Simulation summary

m-ZrO2 (space group P21/c) with substitutional Gd at 12.5% and Ce at 6.25% of cation sites plus charge-compensating vacancies at 3.12% of O sites (fully relaxed, single Zr26Gd4Ce2O62 SQS) was studied in r2SCAN (remark: not checked against measurements), where its shortest edge of the pseudocubic cell equals 5.241 Å, its middle edge of the pseudocubic cell equals 5.248 Å and its longest edge of the pseudocubic cell equals 5.412 Å.
monoclinic (P21/c) HfO2 with uncompensated vacancies on 3.12% of the O sites (clamped to the polar phase's (111) plane at 0% biaxial strain, in its own lowest orientation, Hf32O62 cell) was studied in r2SCAN+rVV10 (remark: not checked against measurements; the monoclinic phase is strongly distorted), where its shortest edge of the pseudocubic cell equals 5.048 Å, its middle edge of the pseudocubic cell equals 5.160 Å and its longest edge of the pseudocubic cell equals 5.366 Å.
HfO2:Si (6.25 cat%) in the monoclinic P21/c phase (film constrained in plane to the (001) net of the polar phase, biaxially strained by +2%, own lowest-energy orientation, alloy modeled by one Hf30Si2O64 SQS) was studied in LDA (remark: not checked against measurements), where its shortest edge of the pseudocubic cell equals 5.047 Å, its middle edge of the pseudocubic cell equals 5.050 Å and its longest edge of the pseudocubic cell equals 5.311 Å.
tetragonal (P42/nmc) Hf0.5Zr0.5O2 with Mg on 3.12% of the cation sites and compensating vacancies on 1.56% of the O sites (clamped to the polar phase's (001) plane at -1% biaxial strain, in its own lowest orientation, one quasi-random Zr16Hf15MgO63 cell) was studied in r2SCAN (remark: not checked against measurements), where its shortest edge of the pseudocubic cell equals 4.999 Å, its middle edge of the pseudocubic cell equals 5.098 Å and its longest edge of the pseudocubic cell equals 5.205 Å.